{"compound": "perovskite NaTaO3", "system": "(001) film at +3% biaxial strain, space group Cc", "method": "DFT-PBEsol", "remark": "not checked against measurements", "strain energy referenced to the fully relaxed, stress-free cell [meV per formula unit]": 86.1, "avg. in-plane stress (tensile +, compressive −) [GPa]": 6.8}
{"compound": "twofold-coordinated N with a dangling bond (bonded to two Si) near Si₃N₄/Al₀.₂₅Ga₀.₇₅N interfaces on polar Al₀.₂₅Ga₀.₇₅N faces", "system": "5.5 Å into the amorphous Si3N4 from interface 1, the metal face, (0001), of Al0.25Ga0.75N against Si3N4, total charge 0, reaction: N• + H2 → N-H + H", "method": "HISS", "remark": "one path at one site in one model; an end point may not be fully relaxed; more than one step, with one saddle converged; not checked against measurements", "forward energy barrier [eV]": 0.11}
{"compound": "zeta-niobium pentoxide", "system": "C interstitial", "method": "hybrid DFT (HSE06)", "remark": "a further charge may be stable; a lower state may be missing; this method missed its lab check", "most positive stable charge [e]": 4, "lowest stable charge state q [e]": 0.00}
{"compound": "dissociative (e,2e) reaction of gas-phase ZrHF₃ leading to neutral ZrHF₂ and the F⁺ ion", "method": "r²SCAN-D4//ωB97X-D3(BJ)", "remark": "not checked against measurements", "thermochemical threshold at 0 K [eV]": 24.36}
{"compound": "S_W in WSi₂(112) (tetragonal, Si-terminated, site depth 5.1 Å)", "system": "structural relaxation displaces sulfur from the site", "method": "rev-vdW-DF2", "remark": "this method missed its lab check on pure metals", "E_sub (S from H₂S(g) − H₂(g), W to W(s)) [eV]": 3.94}
{"compound": "amorphous 1:1:4 indium-gallium-zinc oxide", "system": "12 O atoms (those within 4 Å of the defect) at interstitial H (charge -1; as H on metal; nearest metals Zn at 1.6 Å, Zn at 1.7 Å, Zn at 2.9 Å, Ga at 3.2 Å and In at 3.5 Å)", "method": "DFT (r2SCAN)", "remark": "not checked against measurements; a learned potential made the glass; usually not the lowest form at this charge; includes a lasting rearrangement of the glass; without the cell's charged background, about 0.2 eV higher per unit of positive charge", "mean initial-state chemical shift in O 1s binding energy with respect to the same sites in the defect-free host [eV]": -0.05}
{"compound": "alpha-AlF₃(112̄0)", "system": "top Al atom (originally bonded to 5 F) carrying 1 py (py = pyridine), 1.39 nm² supercell", "method": "r²SCAN+rVV10", "net Bader charge on the Al atom [e]": 2.64, "summed ligand Bader charge [e]": 0.08, "Al atom outward displacement [angstrom]": 0.19, "bond length from the Al atom to its nearest bonded surface atom [angstrom]": 1.84, "number of bonds anchoring the aluminum atom to the surface that remain": 4}
{"compound": "CHCHCHCC* decomposition to CHCHCH* + C2* on an Ni-terminated δ-Ni₂Si(100) slab with axes labelled so that b < a < c", "method": "RPBE//rev-vdW-DF2", "barrier height from the adsorbed reactant to the transition state [eV]": 1.22}
{"compound": "clean GaN(0001)-2×2 with Ga adatoms, strained by +3.0% in its plane", "system": "neutral In atom on Ga's site, 1.11 nm² supercell", "method": "r²SCAN+rVV10", "Bader charge of the In atom (in an adatom's place) [e]": 0.14, "Bader charge of the In atom (in the top atomic layer (a site that bears an adatom)) [e]": 0.89, "Bader charge of the In atom (in the top atomic layer (a threefold site)) [e]": 1.43, "Bader charge of the In atom (in the third atomic layer) [e]": 1.55, "Bader charge of the In atom (in the fifth atomic layer) [e]": 1.57}
{"compound": "the product complex of the gas-phase ligand exchange RuCl4 + BH3 → RuHCl3 + BH2Cl", "system": "singlet", "method": "ωB97X-D3(BJ)", "additional inter-reactant Ru–B bond distance [angstrom]": 2.19, "Ru-B Mayer bond order (extra bond between the reactants)": 0.53, "additional inter-reactant Ru–H bond distance [angstrom]": 1.72, "Ru-H Mayer bond order (extra bond between the reactants)": 0.37, "Hirshfeld charge of the first reactant fragment [e]": 0.00}
{"compound": "gas-phase ion-pair formation e⁻ + HfMe(NMe2) → Hf(NMe2)⁺ + CH3⁻ + e⁻", "method": "r²SCAN-D4//ωB97X-D3(BJ)", "remark": "not checked against measurements; the spin-orbit correction may lower a closed shell slightly too much", "thermochemical threshold at 0 K [eV]": 8.96}
{"compound": "one yttrium atom on a suspended hexagonal BN single layer with a four-atom nanopore centred on a missing N site, its three neighbours also missing", "method": "r²SCAN+rVV10", "remark": "this method missed its lab check", "E_ads at the most favorable site, referenced to the isolated atom, positive for binding [eV]": 13.32, "saddle-point energy for permeation relative to the free atom [eV]": -13.32, "energy at the most stable site relative to bulk Y [eV]": -8.99, "transition-state energy of through-layer migration, bulk yttrium as reference [eV]": -8.98, "energy change from an adatom on the pristine sheet to the most stable site [eV]": -12.71, "transition-state energy of through-layer migration, adatom on the pristine layer as reference [eV]": -12.70}
{"compound": "zinc-blende aluminum arsenide", "system": "Si interstitial, charge state +2, free-carrier scattering neglected, defect concentration 1 × 10²⁰ cm⁻³", "method": "PBEsol (partly with r²SCAN force constants) + T-matrix and Boltzmann transport", "remark": "the same calculation in r2SCAN missed its lab check on dopants that give free carriers; the defect's scattering is probably a little low", "phonon thermal conductivity at 300 K including only the defect's force-constant perturbation and not its mass [W/(m·K)]": 30.2}
{"compound": "gas-phase addition of SiH₄ to OsO₄ to form OsO₂(SiH₃O)(OH)", "method": "ωB97X-D3(BJ)", "activation entropy ΔS‡ at 298 K and 1 bar for the singlet pathway from isolated reactants [J/(mol K)]": -126.0, "zero-point energy of the singlet transition state relative to the separated reactants [kJ/mol]": 0.9}
{"compound": "dissociative electron attachment to gas-phase SiCl₄ yielding SiCl₃⁻ + Cl", "method": "r²SCAN-D4//ωB97X-D3(BJ)", "remark": "not checked against measurements", "thermochemical threshold at 0 K [eV]": 1.84}
{"compound": "α-germanium", "system": "substitutional Ag atom, total spin moment of 1 μB in the -2 charge state and 0 μB in the -3 charge state", "method": "HISS", "remark": "such barriers missed their lab check, and real ones can be far lower", "Eb,n (classical, CC diagram, q = -2 before capture) [eV]": 0.01, "Eb (Marcus), electron capture, q = -2 [eV]": 0.00, "Marcus barrier for hole capture in charge state -3 [eV]": 1.55}